Task: estimate the r2SCAN+rVV10 result for GaN(10-10):OH,H (one OH per top Ga, one H per top N) + 1.0 HCl nm⁻² (periodic surface cell, 0.99 nm² in area) (remark: a rebuilt layer, which a real surface needn't reach).
Answer: mean Bader charge (added H bonded to 1 N) 0.37 e and mean H-N bond length (added H bonded to 1 N) 1.012 Å

Task: estimate the r2SCAN+rVV10 result for O-adsorbed NiSi(010) (14.2 atoms/nm² on the bare surface, Pnma setting with b shortest) (periodic surface cell, 1.13 nm² in area) (remark: a rebuilt layer, which a real surface needn't reach; the starting surface has a lower form).
Answer: mean Bader charge (added O bonded to 2 Si) -1.66 e and mean O-Si bond length (added O bonded to 2 Si) 1.634 Å

Q: What does r2SCAN+rVV10 give for a rearranged form of bare monoclinic ZrO2(001), after adsorbing 0.9 HCl per nm² (1.07 nm² cell)?
A: The mean Bader charge (added H bonded to 1 O) is 0.60 e and the mean H-O bond length (added H bonded to 1 O) is 0.962 Å.

Q: What does r2SCAN+rVV10 give for initially unpassivated niobium (110) surface with nitrogen adsorbed to an areal density of 3.3 atoms/nm² (periodic surface cell, 0.92 nm² in area)?
A: The mean Bader charge (added N bonded to 5 Nb) is -1.64 e and the mean N-Nb bond length (added N bonded to 5 Nb) is 2.187 Å.

Q: What does r2SCAN+rVV10 give for initially unpassivated copper (100) surface with fluorine adsorbed to an areal density of 7.9 atoms/nm² (periodic surface cell, 1.01 nm² in area)?
A: The mean Bader charge (added F bonded to 2 Cu) is -0.68 e and the mean F-Cu bond length (added F bonded to 2 Cu) is 1.913 Å.

Task: estimate the r2SCAN+rVV10 result for initially bare diamond(100), with symmetric dimers (2×1), after adsorbing 7.9 HCl per nm² (periodic surface cell, 1.01 nm² in area) (remark: r2SCAN+rVV10's magnetism here may be an artefact).
Answer: mean Bader charge (added H bonded to 1 C) 0.08 e and mean H-C bond length (added H bonded to 1 C) 1.083 Å

Task: estimate the r2SCAN+rVV10 result for HCl-exposed β-Si3N4(0001) with 6.0 OH/nm² and 6.0 NH/nm², after 4.0 HCl/nm² had adsorbed (periodic surface cell, 1.50 nm² in area) (remark: a rebuilt layer, which a real surface needn't reach; the starting surface has a lower form).
Answer: mean Bader charge (added H bonded to 1 N) 0.47 e and mean H-N bond length (added H bonded to 1 N) 1.031 Å

Task: estimate the r2SCAN+rVV10 result for clean CoSi2(111) (Si-Co-Si trilayer at the surface) after uptake of 12.8 Cl/nm² (periodic surface cell, 1.10 nm² in area) (remark: a rebuilt layer, which a real surface needn't reach).
Answer: mean Bader charge (added Cl bonded to 1 Si) -0.75 e and mean Cl-Si bond length (added Cl bonded to 1 Si) 2.048 Å

Q: What does r2SCAN+rVV10 give for fluorinated TiO2 anatase (101) carrying 5.2 atop and 5.2 bridging F per square nanometre, after each of 5.2 O per square nanometre was replaced by 2 F (periodic surface cell, 1.16 nm² in area) (remark: a rebuilt layer, which a real surface needn't reach)?
A: The mean Bader charge (added F bonded to 2 Ti) is -0.71 e and the mean F-Ti bond length (added F bonded to 2 Ti) is 1.992 Å.

Q: What does r2SCAN+rVV10 give for initially unpassivated rhodium (111) surface with nitrogen adsorbed to an areal density of 5.4 atoms/nm² (periodic surface cell, 0.75 nm² in area) (remark: r2SCAN+rVV10's magnetism here may be an artefact)?
A: The mean Bader charge (added N bonded to 3 Rh, in an hcp hollow) is -0.68 e and the mean N-Rh bond length (added N bonded to 3 Rh, in an hcp hollow) is 1.886 Å.

Task: estimate the r2SCAN+rVV10 result for initially clean m-WO3(001) with an adsorbed HF density of 3.7 × 10¹⁴ cm⁻² (periodic surface cell, 1.08 nm² in area).
Answer: mean Bader charge (added F bonded to 1 W) -0.65 e and mean F-W bond length (added F bonded to 1 W) 1.888 Å

Q: What does r2SCAN+rVV10 give for hydroxylated α-Al2O3(1-102), with 4.1 terminal OH and 4.1 bridging OH per nm², after replacing 5.8 OH per nm² by Br (1.22 nm² cell) (remark: a rebuilt layer, which a real surface needn't reach; the starting surface has a lower form)?
A: The mean Bader charge (added Br bonded to 2 Al) is -0.77 e and the mean Br-Al bond length (added Br bonded to 2 Al) is 2.548 Å.

Task: estimate the r2SCAN+rVV10 result for the previously adsorbate-free (111) face of Cu2O loaded with 0.8 HCl per square nanometer (periodic surface cell, 1.24 nm² in area) (remark: a rebuilt layer, which a real surface needn't reach; its electronic state is in doubt).
Answer: mean Bader charge (added Cl bonded to 2 Cu) -0.53 e and mean Cl-Cu bond length (added Cl bonded to 2 Cu) 2.181 Å

Task: estimate the r2SCAN+rVV10 result for initially bare Ta(110), after adsorbing 19.6 Cl per nm² (0.92 nm² cell) (remark: a rebuilt layer, which a real surface needn't reach).
Answer: mean Bader charge (added Cl bonded to 1 Ta) -0.50 e and mean Cl-Ta bond length (added Cl bonded to 1 Ta) 2.277 Å